Simulation summary

ωB97M-V/C-PCM//B3LYP-D4 run on aqueous-phase reaction of OH⁻ with GeH(OH)2-GeH3 (Ge cluster model) that breaks the Ge-Ge bond, 3 further explicit waters, etchant at 1 mol/L, associative path (remark: this method missed its lab check) finished: G(product complex) − G(separated reactants) at 25 °C = 1.9 kJ/mol
ωB97M-V/SMD//B3LYP-D4 run on NH3-mediated hydrolytic cleavage of the Si–F bond of Si(OH)3-F in water, 3 further explicit waters, etchant at 1 mol/L, associative path (remark: this method missed its lab check) finished: G(product complex) − G(separated reactants) at 25 °C = -0.3 kJ/mol